Ga2CuAgTe2Se2 (space group C2, no. 5), F_{Te} defect, in the growth limit that most favours this defect by r²SCAN+rVV10 with HSE06 band edges → defect formation energy at the valence band maximum (q = +1) 1.28 eV, defect formation energy at the valence band maximum (q = 0) 2.15 eV, defect formation energy at the valence band maximum (q = -1) 2.24 eV